Calculated properties

PBE0-D3(BJ)/SMD//B3LYP-D4 gives aqueous-phase rupture of the Si–O linkage in Si(OH)3-OSi(OH)3, a cluster mimicking SiO2, by OH⁻ in the presence of N(CH3)4⁺ (associative route in 1 M pre-associated etchant with 3 extra explicit solvent waters) (remark: this method missed its lab check; the change with temperature is unreliable) a log10 of the Eyring rate per bond in s⁻¹ (80 °C, 1 mol/L of preassociated etchant) of 4.0.

ωB97X-D3(BJ) gives gaseous ScCl3(CO)⁻ (doublet, anion of: carbonyltrichloroscandium) a shortest Sc-Cl distance (center to ligand) of 2.367 Å, a longest Sc-Cl distance (center to ligand) of 2.380 Å, a Sc-C distance of 2.185 Å, a smallest C-Sc-Cl angle of 103 degrees, a largest C-Sc-Cl angle of 112 degrees and a smallest Cl-Sc-Cl angle of 110 degrees.

transition-state theory on rev-vdW-DF2//r²SCAN+rVV10 predicts that H2 adsorbed on Si(100)-(2×1), with one H on each dimer atom, carrying the product of Mo(CO)6 → Mo(CO)5* + CO (1.18 nm² surface unit cell, gas-phase pressure of 10 Pa) (remark: not checked against measurements) has a log10 of the equilibrium fractional coverage by the intact molecule, ignoring reactions (250 °C) of -7.0.

rev-vdW-DF2 gives CH2OH* on Al/Rh-terminated RhAl(110) (remark: this method missed its lab check) a formation energy (against CH4(g), H2O(g) and H2(g)) of 0.99 eV.

scalar-relativistic PBE0 predicts that an isolated pair of neutral As and Hf atoms (lowest electronic state found, head-on collision, by centre-of-mass energy) (remark: not checked against measurements; lacks spin-orbit coupling, which matters here) has a distance of closest approach (at 1 eV) of 1.837 Å, a distance of closest approach (at 3 eV) of 1.769 Å, a distance of closest approach (at 10 eV) of 1.620 Å, a distance of closest approach (at 30 eV) of 1.406 Å and a distance of closest approach (at 100 eV) of 1.133 Å.

scalar-relativistic PBE0 gives a neutral Se atom interacting with a neutral Kr atom in vacuum (ΔE = E_pair − ΣE_atom, lowest electronic state identified) (remark: not checked against measurements) an interaction energy (0.3 Å apart) of 7893.4 eV, an interaction energy (0.35 Å apart) of 5317.4 eV, an interaction energy (0.4 Å apart) of 3712.1 eV, an interaction energy (0.45 Å apart) of 2644.9 eV, an interaction energy (0.5 Å apart) of 1948.5 eV and an interaction energy (0.6 Å apart) of 1098.9 eV.

HSE06 (relaxed in HSE06) gives O-vacancy defect in an a-Ga-Zn-O film composition of Ga:Zn = 5:1 (atomic) (model 6 (174 atoms/cell)) (remark: a learned potential made the glass; not checked against measurements; the RPA puts such levels lower in energy) a transition level below conduction band (+2/0, between each charge's most stable site) of 0.39 eV.

ωB97M-V//ωB97X-D3(BJ) predicts that gaseous AlH2(PH3)⁻ (anion of: dihydrido(phosphine)aluminium) has a ground-state spin multiplicity of 1.

ωB97M-V//ωB97X-D3(BJ) gives the gas-phase dissociative electron attachment e⁻ + SiHCl2Br → SiCl2Br⁻ + H (remark: not checked against measurements) a thermochemical threshold energy at 0 K of 0.77 eV.

DLPNO-CCSD(T)/CBS//B3LYP-D4 plus ωB97M-V/SMD solvation gives the aqueous reaction H3PO4 + Y(OH)2(OYCl2(H2O))(H2O) → YCl2(OP(O)(OH)2)(H2O) + Y(OH)3(H2O) (in pure water, 1 M undissociated molecules, continuum solvation only) (remark: checked against only a few measurements) a Gibbs energy of reaction at 25 °C of -8.4 kJ/mol.

r2SCAN predicts that a near-interface Ge dangling bond with two Si and one Ge back-bonds at SiO2 on strain-relaxed Si0.5Ge0.5(001) (Si0.5Ge0.5 side of interface 1, d = 1.4 Å) (remark: one site in one model; shallow levels aren't counted) has a stable charge with the Fermi level at the VBM of Si0.5Ge0.5 of 0.00 e and a stable charge with the Fermi level at the CBM of Si0.5Ge0.5 of -1 e.

ωB97M-V//ωB97X-D3(BJ) predicts that the gas-phase dissociation InMe(SiMe3)⁻ → In(SiMe3)⁻ + CH3 (remark: not checked against measurements) has a dissociation energy at 0 K of 2.18 eV.